DFT results

Formula & Symmetry & System & Theory & Remark & Result & observed \\
\hline
Al2 Cu1 Rh3(110) slab & P4/mmm & - & DFT-r2SCAN & on (110), with the saddle 0.05 eV below the gas & Ea(H2O(g) dissociative adsorption, r2SCAN) 0.00 eV & - \\
Co1 Ni3 Si8(111) slab & Pm-3m & nonmagnetic calculation & RPBE & - & workfunction 4.64 eV & - \\
LiIn2PSe2 & I-4m2 & - & r2SCAN+rVV10 & - & total magnetic moment per atom 0.00 μB/atom & - \\
magnesite (MgCO3) & R-3c & - & DFT-HSE06 & - & calculated smallest direct band-gap energy Eg,dir 7.77 eV; density 3.00 g cm⁻³; formation energy ΔEcp relative to the most competing phases -124 meV atom⁻¹ & density 3 g/cm³ (magnesite) \\
Ga1 N2 Sc1 & Pna2_1 & - & HSE06 with spin-orbit coupling where it matters, over all directions & - & electron effective mass m* 1.11 m₀ & - \\
C1 Pd32 & Pm-3m & nonmagnetic calculation & r2SCAN+rVV10 & - & average volume per atom 14.5 A^3/atom & - \\
Mo2Co3Si & P63/mmc & - & DFT-PBEsol & - & calculated band gap 0.00 eV & - \\
Cd1 Cu2 O4 & I4_1/a & - & a fit to the RPA's screening (on r2SCAN's bands) & - & range-separation parameter μ 1.40 Å⁻¹ & - \\
Ga3 Ir1 Ti2 & P6_3/mmc & - & DFT-r2SCAN & - & total magnetic moment per atom 0.33 μB/atom & - \\
Ga1 Na1 O2 & Pbca & aluminum in an interstitial position & DFT-r2SCAN & with the framework broken & binding energy of an extra aluminum atom to the host lattice -2.12 eV & - \\
Al1 H1 S2 & Cmc2_1 & - & vdW-DF3-opt2 & - & average volume per atom 17.2 A^3/atom & - \\
Ba5 O21 Y8 Zn4 & I4/m & - & r2SCAN+rVV10 & - & total magnetic moment per atom 0.00 μB/atom & - \\